DFT results

Crystal, Space group, Case, Method, Remark, Result
amorphous InZnO_x (In/Zn = 1/5), -, "O atom (neighbours Zn at 1.98 Å (which has 4 O), In at 2.05 Å (4 O), In at 2.07 Å (5 O); 2.35 Å from the defect) at an O vacancy (charge +2; the missing O was bonded to 2 In and 2 Zn; nearest metals In at 2.4 Å, In at 2.5 Å, Zn at 2.6 Å, Zn at 2.6 Å and Zn at 3.4 Å), 1 eV broadening, energy scale calibrated to ZnO's measured peak", LAK with a full core hole on r2SCAN geometries, such values missed their lab check; a learned potential made the glass, "O K-edge absorption threshold (taken at a cross-section of 0.25 Mb) 531.22 eV; centroid energy of the O K-edge absorption spectrum between 528 and 548 eV 538.13 eV; E_peak (O K-edge XAS, peak 1 of 2) 532.4 eV; O K-edge photoabsorption peak location (no. 2 of 2) 541.1 eV"
a 3-atom Fe cluster on bare NiAl(110), -, lowest heaped or upright form, r2SCAN+rVV10, "the heaped form may be barely stable, or a saddle", "smallest Fe-Fe separation within the cluster 2.29 Å; closest contact with a surface Ni atom 2.33 Å; sum of the Bader charges of the cluster atoms -0.17 e; total Hirshfeld spin moment of the cluster 9.5 μ_B; cluster–support adhesion energy, E_adh (gas-phase cluster fixed in the adsorbed geometry as reference, positive for binding) 5.13 eV"
acetic acid adsorbed on α-cristobalite SiO2(101) with 4.9 OCH3 per nm², -, "coverage 0.61 per nm², intact", ωB97M-V//r2SCAN+rVV10, "not checked against measurements; distant slab atoms move, so it may depend on the cell's size", "electronic adsorption energy ΔE_ads, exothermic negative -0.61 eV"
amorphous GaZnO_x (Ga/Zn = 5/1), -, "Ga atom (bonded to 5 O; to 6 O without the defect; 3.11 Å from the defect) at interstitial H (charge -1; as H on metal; nearest metals Zn at 1.7 Å, Ga at 1.7 Å, Zn at 2.5 Å, Ga at 2.9 Å and Ga at 3.1 Å)", LAK on r2SCAN geometries, such values missed their lab check; a learned potential made the glass; usually not the lowest form at this charge, quadrupole interaction constant C_Q of the ⁷¹Ga nucleus 29.7 MHz
ordered GeSe0.25S0.75, P-1, "point defect Au_Ge, an ordered alloy, on the 2i site with 2 S + 1 Se neighbours at a mean 2.48 Å", HSE06, "spin-orbit coupling matters here, and is left out; less sure for a partly filled d or f shell; a charge may not be stable", (+/0) defect level above the top of the valence band 0.08 eV; donor ionization energy (+/0) 1.55 eV; acceptor ionization energy (0/-) 0.22 eV; (0/-) defect level below the bottom of the conduction band 1.42 eV
"hydroxylated α-Al2O3(1-102), with 4.1 terminal OH and 4.1 bridging OH per nm²", -, "ordered monolayer of the aminosilane C22H49NSi (O-H* + R-SiMe2(NMe2) → O-SiMe2R* + HNMe2, R = octadecyl), 2.05 molecules per nm², 1 per cell", r2SCAN+rVV10 on rev-vdW-DF2 geometries, this kind of calculation missed its lab check; such changes were mostly too negative, "change in work function after coating, taken as the vacuum-level step with band bending neglected 0.10 eV"
Ge_Hf defect near the interface between amorphous HfO2 and the amorphous SiO2 beneath it, -, "0.1 Å into the amorphous HfO2 from interface 2, at a site bonded to 7 O", HISS, one site in one model; a metastable level in HSE06; the glass itself may hold the carrier; not converged with the cell's size; the same calculation in HSE06 missed its lab check, +1/0 CTL referenced to the VBM of amorphous HfO2 0.39 eV
a-In–Ga–Zn–O with cation ratio In:Ga:Zn = 2:1:2, -, "In atom (bonded to 4 O and 1 H; to 5 O without the defect; 1.89 Å from the defect) at interstitial H (charge -1; as H on metal; nearest metals Zn at 1.6 Å, In at 1.9 Å, Ga at 3.4 Å, Zn at 3.5 Å and Zn at 3.5 Å)", r2SCAN, "such values missed their lab check, which had only other elements; a learned potential made the glass; usually not the lowest form at this charge", ¹¹⁵In NQCC (C_Q) -209 MHz; asymmetry parameter η of the electric field gradient tensor 0.88